Simulation summary

crystal; case; functional; Zn-S Wiberg bond order (bond to the leaving group); intrinsic atomic orbital charge on the central Zn [e]; intrinsic atomic orbital charge on the leaving S [e]; Zn-O Wiberg bond order (forming bond)
TS of water-induced Zn–S bond cleavage in Zn(OH)(H₂O)₂–SH, a ZnS cluster model, in aqueous solution; "3 further explicit waters, in pure water, hydrolysis; at this point: Zn-O forms and Zn-S breaks"; ωB97M-V/SMD//B3LYP-D4; 0.07; 1.54; -0.84; 0.13